First-principles data

formula & space group & method & result \\
\hline
AgZn2InSe4 & I-42m, #121 & HSE06 & calculated E_g^dir 1.49 eV \\
Zr2Pt2InSb & P-4m2, #115 & r2SCAN & calculated energy gap 0.75 eV \\